- intermetallic LiMg3Pb2 (Pn-3m, No. 224): DFT (r2SCAN) net magnetic moment 0.00 μB/atom
- intermetallic Zr10In3Bi3 (P-62m, No. 189): r²SCAN+rVV10 net magnetic moment 0.00 μB/atom
- TbFe2B2 (terbium iron boride) (I4/mmm, No. 139): DFT (r2SCAN) (remark: 4f moments left out; the magnetic order is undecided) net magnetic moment 0.00 μB/atom
- Ga2ZnGeN4 (Pmn21, No. 31): HSE06+D3 net magnetic moment 0.00 μB/atom
- Pr2W2C3 (praseodymium tungsten carbide) (C2/m, No. 12): DFT (r2SCAN) (remark: 4f moments left out) net magnetic moment 0.00 μB/atom
- Th5C4 (thorium carbide) (R-3m, No. 166): DFT (r2SCAN) (remark: the magnetic order is undecided) net magnetic moment 0.07 μB/atom
- intermetallic PrNiZn (P-62m, No. 189): DFT (r2SCAN) (remark: 4f moments left out) net magnetic moment 0.00 μB/atom
- CrKO3F (P1, No. 1): DFT (r2SCAN) net magnetic moment 0.00 μB/atom
- NaSc2S3 (sodium scandium sulfide) (P-3m1, No. 164): DFT (r2SCAN) net magnetic moment 0.00 μB/atom
- MoRhSi (Pnma): DFT (r2SCAN) (remark: the magnetic order is undecided) net magnetic moment 0.00 μB/atom
- Sc7Ni2S2 (scandium nickel sulfide) (Imm2, No. 44): DFT (r2SCAN) (remark: the magnetic order is undecided) net magnetic moment 0.05 μB/atom
- Ti3SnO8 (titanium tin oxide) (Cmmm, No. 65): hybrid DFT (HSE06) net magnetic moment 0.00 μB/atom
- Mo5B3 (molybdenum boride) (I4/mcm, No. 140): DFT (r2SCAN) net magnetic moment 0.00 μB/atom
- Sn2Ho2O7 pyrochlore: DFT (r2SCAN) (remark: 4f moments left out) net magnetic moment 0.00 μB/atom
- Cd3SiO5 (P4/nmm, No. 129): DFT (r2SCAN) net magnetic moment 0.00 μB/atom
- Gd7Ni2Te2 (gadolinium nickel telluride) (Imm2, No. 44): DFT (r2SCAN) (remark: the magnetic order is undecided) net magnetic moment 5.00 μB/atom
- Sb2Se2S (Pnma, No. 62): HSE06+D3 net magnetic moment 0.00 μB/atom
- NiAs-type MgSe (P63/mmc): r²SCAN+rVV10 net magnetic moment 0.00 μB/atom
- LiSc3Rh4 (R-3m): DFT (r2SCAN) net magnetic moment 0.00 μB/atom
- intermetallic CaLaMg (P4/nmm, No. 129): r²SCAN+rVV10 (remark: the magnetic order is undecided) net magnetic moment 0.00 μB/atom
- intermetallic Ho3Rh2In4 (P-6, No. 174): r²SCAN+rVV10 (remark: 4f moments left out) net magnetic moment 0.00 μB/atom
- intermetallic CaPtSn (Pnma, No. 62): DFT (r2SCAN) net magnetic moment 0.00 μB/atom
- Fe8Co2Ga (C2/m): DFT (r2SCAN) net magnetic moment 2.27 μB/atom
- ScTaN2 (P63/mmc): DFT (r2SCAN) net magnetic moment 0.00 μB/atom
- intermetallic CsAu3Ga2 (Pnma, No. 62): DFT (r2SCAN) net magnetic moment 0.00 μB/atom
- gamma-brass Cd8Au5: DFT (r2SCAN) net magnetic moment 0.00 μB/atom
- weberite-type TaLa3O7: hybrid DFT (HSE06) net magnetic moment 0.00 μB/atom
- Rb2SnO3 (rubidium tin oxide) (Cmcm, No. 63): r²SCAN+rVV10 net magnetic moment 0.00 μB/atom
- intermetallic SrLaCd (I4/mmm, No. 139): DFT (r2SCAN) net magnetic moment 0.00 μB/atom
- Ba11C2N10 (P42nm, No. 102): DFT-PBEsol net magnetic moment 0.00 μB/atom
- Ni2AlGe3 (nickel aluminum germanide) (P-4m2, No. 115): DFT (r2SCAN) net magnetic moment 0.00 μB/atom
- SiAs2Te4 (R-3m, No. 166): DFT (r2SCAN) net magnetic moment 0.00 μB/atom